With B2GP-PLYP-D3(BJ)//ωB97X-D3(BJ), we obtain for the gas-phase dissociation InMe(SH) → In(SH) + CH3 (remark: not checked against measurements) a BDE at 0 K of 0.72 eV.
Calculations on the splitting of a free SiHCl2I molecule into neutral SiHClI and Cl fragments with CCSD(T)//ωB97X-D3(BJ) (remark: not checked against measurements) yield a BDE at 0 K of 4.59 eV.